## gaseous BMe2(acac)⁻, doublet, anion of: (acetylacetonato)dimethylborane
ωB97X-D3(BJ) results
zero-point energy: 5.146 eV

## gaseous Fe(cod)⁻, quartet, anion of: (1,5-cyclooctadiene)iron
ωB97X-D3(BJ) results
remark: a ground state's spin is unsure; more diffuse functions might bind the anion more
zero-point energy: 4.890 eV